Calculated properties

At the vdW-DF-cx level, BaCaO2 [P4/mmm] shows a volume per atom of 17.7 Å³/atom. At the HSE level, ordered GaAs0.5P0.25Sb0.25 [I-4] shows a volume per atom of 23.6 Å³/atom.